Simulation summary

formula, system, theory, remark, result
InGaZnO4 in the amorphous phase, "O atom (bonded to 2 In and 1 Zn; 2.93 Å from the defect) at an O vacancy (charge +2; the missing O was bonded to 1 Ga and 3 Zn; nearest metals Zn at 2.1 Å, Zn at 2.6 Å, Zn at 2.7 Å, Ga at 2.9 Å and In at 3.5 Å)", LAK on r²SCAN geometries, such values missed their lab check; a learned potential made the glass, ¹⁷O C_Q 6.20 MHz
a-SiO2 with an OH site density of 4.1 sites/nm², "HfI4 adsorbed on a full inhibitor layer of acetic acid (bound by AcOH + OH* → C2H3O2* + H2O; 3.4 per nm²), 1.45 nm² surface unit cell", transition-state theory on ωB97M-V//r²SCAN+rVV10, not checked against measurements; one patch of a glass that a learned potential made; the slab has a lower form; with estimated vibrations, Arrhenius Ea for molecular desorption at 250 °C 1.65 eV; log10 of the first-order rate constant for molecular desorption in s⁻¹ at 150 °C -2.0; log10 of the first-order rate constant for molecular desorption in s⁻¹ at 250 °C 1.8; log10 of the first-order rate constant for molecular desorption in s⁻¹ at 350 °C 4.3